Simulation summary

chlorine-assisted abstraction H2O2* + Cl* → OOH* + HCl* on Mo(110) precovered with 8.9 Cl per nm² (1.12 nm² cell) was studied in harmonic transition-state theory on rev-vdW-DF2 (remark: this method missed its lab check on clean surfaces' barriers; an adsorbed state may be short-lived; only a state on top of the layer, and a chemisorbed one may have been missed; the saddle has no imaginary mode on a rigid slab; the layer rearranges into a higher form than its reference, and a lower one may exist; may be too fast, as any rise to the separated fragments isn't counted; a reactant or product has no intact minimum), where its log10 of the forward rate constant in s⁻¹ at 200 °C, per site at unit coverages equals 5.1, its log10 of the forward rate constant in s⁻¹ at 300 °C, per site at unit coverages equals 6.1 and its log10 of the forward rate constant in s⁻¹ at 400 °C, per site at unit coverages equals 6.7.

An O atom (neighbours Ga at 1.77 Å (which has 4 O), Ga at 1.79 Å (4 O); 2.46 Å from the defect) at an O vacancy (charge 0; the missing O was bonded to 1 In, 2 Ga and 1 Zn; nearest metals Ga at 1.6 Å, In at 2.1 Å, Ga at 2.2 Å, Zn at 2.5 Å and Ga at 2.9 Å) in InGaZnO4 in a low-density amorphous state at 4.75 g/cm³ was studied in r2SCAN with a full core hole (remark: such values missed their lab check; a learned potential made the glass), where its defect-induced shift of the same atom's O K-edge onset equals -1.14 eV and its O K-edge XANES centroid shift (same atom, with defect minus without) equals -0.25 eV.

Within rev-vdW-DF2, OH adsorbed on the η2-phase CuAl (001) surface, Al/Cu-terminated, in the b < c < a cell setting (1.23 nm² cell) (remark: the surface itself rearranges) is found to have a work function Φ at 4.1 nm⁻² of 4.01 eV, a Bader net charge per adsorbed species (mean) at 4.1/nm² of -0.89 e, a work function Φ at 6.5 nm⁻² of 4.28 eV and a Bader net charge per adsorbed species (mean) at 6.5/nm² of -0.88 e.

Within binary-encounter-Bethe (BEB) theory on G0W0 levels//ωB97X-D3(BJ), gaseous AsI3 (name: arsenic triiodide) (remark: not checked against measurements) is found to have a total electron impact ionisation cross-section at 70 eV of 20.5 Å², a total electron impact ionisation cross-section at 100 eV of 18.5 Å², a total electron impact ionisation cross-section at 200 eV of 13.2 Å², a total electron impact ionisation cross-section at 500 eV of 7.14 Å² and a total electron impact ionisation cross-section at 1000 eV of 4.18 Å².

gaseous Ni(iPr-amd) (name: (N,N'-diisopropylacetamidinato)nickel) was studied in G0W0@ωB97X-D3(BJ)//ωB97X-D3(BJ) (remark: not checked against measurements), where its BE of occupied level 1 (levels counted from the highest, degeneracies grouped) equals 6.5 eV, its BE of occupied level 2 (levels counted from the highest, degeneracies grouped) equals 6.6 eV, its BE of occupied level 3 (levels counted from the highest, degeneracies grouped) equals 6.9 eV, its BE of occupied level 4 (levels counted from the highest, degeneracies grouped) equals 7.2 eV, its BE of occupied level 5 (levels counted from the highest, degeneracies grouped) equals 7.7 eV and its BE of occupied level 6 (levels counted from the highest, degeneracies grouped) equals 7.7 eV.

Within r2SCAN+rVV10 on rescaled rev-vdW-DF2 geometries, interstitial H in the Rh(100) subsurface (the most weakly bound atom of an adsorbed layer of 15.5 H atoms/nm² (9 per cell), with the others left on the surface, most stable site up to 2.15 Å deep) (remark: the same calculation in rev-vdW-DF2 missed its lab check on pure metals) is found to have an energy relative to adsorbed H of 0.68 eV.

The band of the C-H stretch of CH3 bonded to N (the 2nd highest in wavenumber of 3 such; one mode per cell) at the reacting site before the step NMe2* + H* → HNMe2 (earlier: HNMe2 dissociates at a bond to H) on Ir(111) (clean) (1.0 nm² cell) was studied in r2SCAN+rVV10 (remark: not checked against measurements), where its integrated IR absorption intensity per cell, polarised along the surface normal equals 1.5 km/mol.

The band of the symmetric C-H stretch of CH3 bonded to C (one mode per cell) at the reacting site after the step Si-H* + Si(nPr)Cl3 → Si-Si(nPr)Cl2* + HCl on H–Si(100)(2×1) with one Si–H bond per dimer atom (1.2 nm² cell) was studied in DFT-PBEsol (remark: not checked against measurements; the product may have lower forms), where its integrated IR absorption intensity per cell, polarised along the surface normal equals 6.1 km/mol.